{"compound": "GeSiO4", "space_group": "I41md", "system": "-1.5% biaxial strain in the (001) plane", "method": "r2SCAN0", "calculated minimum direct energy gap [eV]": 6.780}
{"compound": "LiCuGeSe3", "space_group": "P1", "method": "HSE06", "calculated minimum direct energy gap [eV]": 1.352}
{"compound": "trigonal Ga4NP3", "space_group": "No. 156", "system": "pressurized to 6 GPa", "method": "HSE06", "calculated minimum direct energy gap [eV]": 0.170}
{"compound": "Mg3HgS4", "space_group": "Pmm2", "method": "HSE06", "calculated minimum direct energy gap [eV]": 2.896}